DFT results

Q: What does SevenNet-l3i5 (machine-learned potential) give for ThOs2B2 (Fddd) (+1.5% (010) biaxial strain, out-of-plane dimension fixed)?
A: The frequency of the lowest Γ-point optical mode (negative values denote imaginary frequencies) is 44.33 cm⁻¹.

Task: estimate the revPBE result for BeZnSe2 (P3m1) (+1.5% [0001]/[11-20] shear strain) (remark: doubtful).
Answer: frequency of the lowest Γ-point optical mode (negative values denote imaginary frequencies) 72.30 cm⁻¹

Task: estimate the rev-vdW-DF2 result for LaIrP (I41md) ((110)-plane biaxial strain: -2.25%).
Answer: frequency of the lowest Γ-point optical mode (negative values denote imaginary frequencies) 77.95 cm⁻¹

Q: What does DFT-PBE give for ZrGeN2 (P4/mmm)?
A: The frequency of the lowest Γ-point optical mode (negative values denote imaginary frequencies) is -119.9 cm⁻¹.

Q: What does EAM (force field) give for Fe7Pt8Ni (Cmmm)?
A: The frequency of the lowest Γ-point optical mode (negative values denote imaginary frequencies) is 46.05 cm⁻¹.

Task: estimate the PET-OMAD-S (machine-learned potential) result for MoWO6 (P4mm).
Answer: frequency of the lowest Γ-point optical mode (negative values denote imaginary frequencies) -164.8 cm⁻¹

Task: estimate the PBE+D3 result for Sb2Se2Te (R-3m) ((0001)-plane biaxial strain: +1%).
Answer: frequency of the lowest Γ-point optical mode (negative values denote imaginary frequencies) 56.06 cm⁻¹

Q: What does DFT-PBEsol give for CuPt-ordered In0.5Ga0.5As ((0001)-plane biaxial strain: +2%)?
A: The frequency of the lowest Γ-point optical mode (negative values denote imaginary frequencies) is 47.85 cm⁻¹.

Q: What does MACE-MPA-0 (machine-learned potential) give for Fe3Co2Mn (Cmmm)?
A: The frequency of the lowest Γ-point optical mode (negative values denote imaginary frequencies) is 108.2 cm⁻¹.

Task: estimate the PET-OMAD-S+D3(BJ) (machine-learned potential) result for Ga4TeSeS2 (P3m1) ([1-100] axis strained uniaxially by +1%).
Answer: frequency of the lowest Γ-point optical mode (negative values denote imaginary frequencies) 30.73 cm⁻¹

Task: estimate the SevenNet-l3i5 (machine-learned potential) result for Ru2PtNiSi8 (R3m).
Answer: frequency of the lowest Γ-point optical mode (negative values denote imaginary frequencies) 50.26 cm⁻¹

Q: What does DFT-PBE give for a sheet of HfSe2 (+0.8% biaxial strain in its plane)?
A: The frequency of the lowest Γ-point optical mode (negative values denote imaginary frequencies) is 89.95 cm⁻¹.